DFT results

compound & space group & case & theory & remark & result \\
\hline
ArHgXe34 & P-6m2 & - & rev-vdW-DF2 & - & net magnetic moment 0.00 μB per atom \\
cubic Pd16S7 & I-43m & - & r²SCAN & - & density 8.72 g/cm³; cohesive energy 3.92 eV/atom; states at Fermi level 0.587 per eV per atom \\
triclinic AlGa7Li5NaSb2Te12 & P1 & - & DD-r2SCANH with spin-orbit coupling & - & calculated band gap 1.98 eV \\
Sr3MgZnAs2Se2 & R3m & - & r2SCAN+rVV10 & - & density 4.61 g/cm³; energy above competing phases 4 meV/atom; cohesive energy 3.92 eV/atom \\
orthorhombic GaCaB3O7 & Cmme & - & derived from a search for surface states (r2SCAN) & may differ on a face or cut of like energy & share of the crystal's semilocal gap that the face keeps 84 % \\
triclinic V10S21 & P-1 & - & r2SCAN+rVV10 & - & bulk modulus 47 GPa \\
orthorhombic Sn14In4Fe14Mn4Sc3 & Cmmm & - & r²SCAN & - & density 7.97 g/cm³; energy above competing phases 26 meV/atom; cohesive energy 3.83 eV/atom; states at Fermi level 0.41 per eV per atom \\
monoclinic TaSbO4 & C2/c & - & r²SCAN & - & formation energy -2.42 eV per atom \\
tetragonal Ga3NiYSr & I-4m2 & - & r²SCAN & - & bulk modulus 51 GPa \\
hexagonal titanium monosulfide & P-6m2 & (11-22) surface & r²SCAN & - & work function 3.08 eV \\
YCuO3 & Pbcm & - & r2SCAN+U & - & net magnetic moment 0.00 μB per atom \\
orthorhombic AlTlO2 & Pna21 & - & r²SCAN & - & formation energy -2.33 eV per atom \\
Rb3Nb8O12 & I4/mmm & - & r²SCAN & - & shear modulus 61 GPa; Young's modulus 153 GPa \\
Tl2Hf2O5 & P-1 & - & HSE06 & - & calculated band gap 2.27 eV \\
trigonal PbBaO2 & P3121 & - & r²SCAN & - & net magnetic moment 0.00 μB per atom \\
monoclinic SnHfS4 & P2/m & - & HSE06+D3 & - & calculated band gap 0.69 eV \\